Task: estimate the r²SCAN+rVV10 result for Pd5Cu4Rb6S12 in C2/m.
Answer: incompressibility 30 GPa

Task: estimate the DFT (r2SCAN) result for the (100) surface of copper antimony diselenide in Cmc21.
Answer: E_surf 0.23 J/m²